{"compound": "the aqueous half-reaction [Ru(H2O)6]³⁺ + e⁻ ⇌ [Ru(H2O)6]²⁺", "method": "PBE0-D3(BJ)/SMD//B3LYP-D4 with 12 explicit outer waters", "remark": "the method's mean absolute error on like measurements is 0.19 V; a structure keeps a stray imaginary mode", "standard reduction potential on the SHE scale [V]": 0.12}
{"compound": "amorphous SiO2 with 4.1 OH per nm²", "system": "reaction O-H* + Ru(EtCp)2 → O-Ru(EtCp)* + EtCpH (Ru(EtCp)2 = bis(ethylcyclopentadienyl)ruthenium) at a full inhibitor layer of hexamethyldisilazane (bound by SiMe3(NHSiMe3) + H* → SiC3H9* + SiC3H11N; 2.8 per nm²), less one molecule per cell,, 1.45 nm² cell", "method": "rev-vdW-DF2//r²SCAN+rVV10", "remark": "not checked against measurements; one patch of a glass that a learned potential made; the slab has a lower form", "apparent barrier (transition state vs. separated reactants) [eV]": 1.64, "E_a from the adsorbed state [eV]": 2.30, "reaction energy with the products still adsorbed, referenced to the separated reactants [eV]": 0.87, "overall reaction energy, separated reactants to separated products [eV]": 2.00}
{"compound": "aqueous complexation of [SbF(OH)2(H2O)] by HF to produce [SbF2(OH)(H2O)2]", "method": "DLPNO-CCSD(T)/CBS//B3LYP-D4 plus ωB97M-V/SMD solvation with no outer waters", "remark": "not checked against measurements, and ωB97M-V/SMD's mean absolute error on binding constants is 8.1 log units", "logarithmic equilibrium constant log K at 25 °C": 2.7}
{"compound": "atomic S adsorbed on Si(100)-(2×1), with one H on each dimer atom", "system": "coverage 0.85 per nm²", "method": "r²SCAN+rVV10", "remark": "a bond of the surface opens", "surface deformation energy [eV]": 1.72, "adsorbate-slab interaction energy, excluding deformation energies [eV]": -6.21, "nonlocal dispersion contribution to the adsorption energy [eV]": -0.13, "ΔZPVE upon adsorption [eV]": 0.05, "harmonic wavenumber of the highest-frequency adsorbate mode [cm⁻¹]": 505}
{"compound": "NH3 on Si-terminated RhSi(011) (MnP prototype, axes b < a < c)", "method": "RPBE//rev-vdW-DF2", "remark": "the same calculation in rev-vdW-DF2 missed its lab check on binding energies", "harmonic free energy of adsorption at 10 Pa and 200 °C [eV]": 0.42, "harmonic free energy of adsorption at 10 Pa and 300 °C [eV]": 0.64, "harmonic free energy of adsorption at 10 Pa and 400 °C [eV]": 0.86}
{"compound": "rutile tin dioxide", "space_group": "P42/mnm", "system": "missing O atom, in its lowest form at each charge", "method": "HSE06", "remark": "the supercell may bias an open shell's anisotropy; not checked against measurements", "hydrostatic strain-induced shift in formation energy for charge state q = +1 at ΔV/V = -1.5%, with E_F at the valence band maximum [meV]": 25, "hydrostatic strain-induced shift in formation energy for charge state q = +1 at ΔV/V = +1.5%, with E_F at the valence band maximum [meV]": -42, "change in defect formation energy at +2% biaxial strain in the (001) plane for charge state +1, with the Fermi level at the VBM [meV]": -87, "strain-induced shift in formation energy for charge state q = +1 with E_F at the valence band maximum, uniaxial stress along [100], ε = -1% [meV]": -1, "strain-induced shift in formation energy for charge state q = +1 with E_F at the valence band maximum, uniaxial stress along [100], ε = +1% [meV]": -8}
{"compound": "antiperovskite CSnY3", "system": "r2SCAN structure", "method": "HSE06", "ρ₀λ product (constant mean free path approximation) [×10⁻¹⁶ Ω m²]": 22.0}
{"compound": "anatase-phase TiO2 with 1 Be substituted for Ti and 1 O atom removed in a cell of 8 formula units", "system": "lowest arrangement found, stress-free, space group P1, the ideal anatase cell's axes a ≤ b", "method": "PBEsol on r²SCAN+rVV10 geometries", "remark": "not checked against measurements", "mean Z*_aa(O) [e]": -2.85, "bb component of the Born effective charge tensor averaged over O sites [e]": -2.50, "average Born effective charge of O along the c axis [e]": -2.60}